Simulation summary

| Crystal | Case | Method | Remark | ICOHP before modification, averaged over the intact back bonds to the Ge and Si neighbors of surface Si that goes on to bind 1 added F [eV] | Mean ICOHP of the unbroken Si–Ge and Si–Si backbonds after surface modification (surface Si bound to 1 of the added F atoms) [eV] |
|---|---|---|---|---|---|
| Si0.5Ge0.5(100)-(2×1), with one Cl on each dimer atom, after replacing 0.8 Cl per nm² by F | 1.23 nm² cell | r²SCAN+rVV10 | from a provisional projection; one random arrangement of the alloy | -5.27 | -5.43 |